Calculated properties

* 4H-SiC (P63mc), F on C's site, 4H polytype, hexagonal (h) C site, neutral, 1 unpaired electron, F relaxed off the site: r²SCAN interatomic distance between F and the closest of the silicon atoms neighboring it or its unrelaxed position 1.66 angstrom, F–Si distance for the 2nd nearest Si atom among the neighbors of F and of its initial site 2.24 angstrom, fluorine–silicon separation for the 3rd to 4th closest Si atoms in the combined coordination environment of F and its starting site 2.44 angstrom